First-principles data

crystal & space group & case & theory & remark & result & measured \\
\hline
Ba$_4$PBiO (100) & No. 107 & thickness t = 7.7 Å & DFT (LDA) & doubtful: it includes the strain energy of another functional's geometry & surface energy γ 0.78 J m⁻² & - \\
strontium calcium antimonide Sr$_3$Ca$_2$Sb$_3$ & No. 193 & $\mathrm{Sc_{Ca}}$ defect, 1 out of 8 & DFT-PBEsol & - & substitutional energy 1.01 eV & - \\
AlCu & P21/m & - & vdW-DF-C09 & - & enthalpy of formation -0.15 eV per atom & AlCu (η2, C2/m): formation enthalpy = -39.9 kJ/mol \\
intermetallic SrCa$_2$Au (010) & No. 62 & thickness t = 9.9 Å & DFT-PBEsol & - & surface energy γ 0.49 J m⁻² & - \\
intermetallic FeCoNi$_2$Pt$_4$ & No. 139 & - & rVV10 & doubtful: it includes the strain energy of another functional's geometry & energy of mixing ΔE$_{mix}$ (reference states: FeCoPt$_6$ and FeCoNi$_6$, both in space group Fm$\bar{3}$m) -41.84 meV/atom & - \\
intermetallic Ti$_3$AuAl$_2$ & No. 123 & neutral $\mathrm{Al_{Au}}$ defect, 24 atoms/cell & DFT-r2SCAN & - & average displacement of first-nearest-neighbor atoms away from the defect site -0.005 Å; maximum atomic displacement in the host lattice 0.010 Å & - \\
Re2SSe3 & P-1 & - & PET-MAD-S 1.6+D3(BJ) (machine-learned potential) & - & incompressibility 45 GPa & - \\
intermetallic LaCo$_2$Zn$_5$ & No. 71 & - & DFT-r2SCAN & - & a 3.912 Å; lattice constant b 7.206 Å; c-axis lattice parameter 9.113 Å; crystal density 7.545 g cm⁻³; average nearest-neighbour interatomic distance 2.459 Å; shortest nearest-neighbor distance 2.363 Å & - \\